First-principles data

Compound, Symmetry, System, Method, Remark, Result, expt.
Ge1 P4 Si1 Zn2, No. 82, "neutral zinc vacancy (site 2 of 2), 40-atom cell, from the pure elements", PBEsol, -, defect formation enthalpy ΔH_f 3.09 eV, -
Rb2CuAuCl6, I4/mmm, "(100) surface, 10.5 Å film", HSE06, -, IP 6.55 eV, -
(010)-oriented anticotunnite dilithium sulfide surface, -, 3.8 Å film, r2SCAN, -, surface energy 0.48 J m⁻², -
(010)-oriented O4 Ta1 Ti1 surface, No. 13, 16.9 Å film, HSE06, -, IP 5.17 eV, -
(110)-oriented Mn1 Rh1 Zr2 surface, No. 123, 6.8 Å film, PBEsol, -, spin polarisation in the vicinity of the Fermi level -46.30 %; largest atomic spin magnetic moment 2.313 Bohr magnetons, -
Al9 Ga13 In2 N15 P9, No. 157, close pair, r2SCAN, -, density of states within about 0.4 eV of the Fermi energy 0.067 states/eV per atom, -
Cr1 W2, -, "slab model of the (101) surface, about 12 Å thick ({310} on the underlying cubic axes), with Si for the outermost W", PBEsol, -, mean distance to the closest neighbouring atom 2.527 Å; geometric thickness (center to center of the outermost atoms) 9.994 Å; substituent–host nearest-neighbor distance in the film 2.445 Å, -
NbMoSi2C4, P3m1, "Ta substituting for Mo, 1 in 4", PBEsol, -, ΔE_sub -1.04 eV, -
Ti13Nb3, Amm2, -, HSE06, -, density of states within about 0.4 eV of the Fermi energy 0.773 states/eV per atom, -
Mo3 Ta4 W1, No. 47, "neutral molybdenum vacancy (site 1 of 2), 32-atom cell", HSE03, -, density of states within about 0.4 eV of the Fermi energy 0.744 states/eV per atom, -
(010)-oriented La2 Mg1 O6 Pt1 surface, No. 14, 5.6 Å film, EV93, -, IP 4.58 eV, -
Al5 Ga3 N4 P4, No. 6, "substitutional germanium impurity at the gallium site (next to 3 N and 1 P), 1 in 6", r2SCAN+SOC, -, ΔE_sub 1.39 eV, -
Ga8 S2 Se1 Te5, No. 6, -, N12, doubtful: it includes the strain energy of another functional's geometry, formation energy referenced to the Pm phases of Ga8Te5Se3 and Ga8Te5S3 1.277 meV atom⁻¹, -
C3 Ge1 Si2, No. 8, "substitutional boron impurity at the silicon site (3-fold site), 1 in 12", r2SCAN+SOC, -, ΔE_sub 1.15 eV, -
Cu2 Mg1 Si2 Sr1, No. 164, "neutral copper antisite on the magnesium site, 24-atom cell, from the pure elements", r2SCAN, -, defect formation enthalpy ΔH_f 0.81 eV, -
In1 S3 Si1, No. 162, "atomically thin sheet, 2 layers", HSE12s, -, calculated energy band gap 2.72 eV, -
distrontium copper trioxide (Sr2CuO3), No. 71, "substitutional beryllium impurity at the copper site, 1 in 5", r2SCAN, -, unit cell dimension a 3.493 Å; unit-cell parameter b 4.006 Å; cell length c 12.42 Å; avg. dopant–NN distance (4 neighbors) 1.887 Å; relative variation of the volume per atom 0.062 %, -
Br4 Cl2 Mn1 Tl2, No. 139, "neutral chlorine self-interstitial, 36-atom cell", PBEsol+DMFT, -, max. long-lived d moment (PM state) 3.382 Bohr magnetons; largest instantaneous d-shell moment m_inst 3.583 Bohr magnetons, -
zinc aluminum selenide (ZnAl2Se4), No. 111, -, HSE06, -, calculated maximum bandgap in the neighbourhood of the Fermi energy 3.096 eV; calculated gap between the highest occupied and lowest unoccupied levels 3.096 eV, "ZnAl2Se4 (I-4): band gap = 3.5 eV (single crystal, 298 K)"
(101)-oriented Al1 Ti5 Zn4 surface, No. 123, 8.3 Å film, HISS, -, calculated energy band gap 0.00 eV, -
Pb2O3, P21/c, "(001) surface, 14.4 Å film", r2SCAN, -, surface energy 0.75 J m⁻², -
Co5 Mo1 Ru1 Ta1, No. 38, -, HISS+SOC, -, calculated energy band gap 0.00 eV, -
(100)-oriented Au1 In3 surface, No. 59, 10.4 Å film, r2SCAN+D3(BJ)-ATM+SOC, -, calculated energy band gap 0.00 eV, -
Hf5TaRu6, Immm, "(001) surface, 13.6 Å film", r2SCAN+SOC, -, WF 4.37 eV, -